Calculated properties

When the barium iridium oxide Ba2IrO5 (Pnma) is calculated with DFT (r2SCAN), the bulk modulus is 90 GPa.
We ran DFT (r2SCAN) on the (021) facet of titanium vanadium carbide Ti5VC3 (C2/m) and found that its surface energy is 2.74 J/m².